Calculated properties

Q: What does r2SCAN+rVV10 give for N/F anion-codoped Pca21 Hf0.5Zr0.5O2, N on 3.12% and F on 3.12% of the anion sublattice (unstressed, disorder represented by a single Hf16Zr16O60N2F2 quasirandom cell)?
A: The Born effective charge Z* of Hf (average) is 5.23 e, the Born effective charge Z* of Zr (average) is 5.28 e, the Born effective charge Z* of O (average) is -2.64 e, the Born effective charge Z* of N (average) is -3.20 e and the Born effective charge Z* of F (average) is -1.59 e.